formula & symmetry & case & method & result \\
\hline
epsilon-InSe & - & +1.12% shear deformation between [1$\bar{1}$00] and [0001] & PET-OMAD-S+D3(BJ) (machine-learned potential) & lowest optical phonon at the zone centre (negative if imaginary) 23.56 cm⁻¹ \\
Nb2IrAl3 & P63/mmc & - & PBEsol & formation energy -0.61 eV per atom \\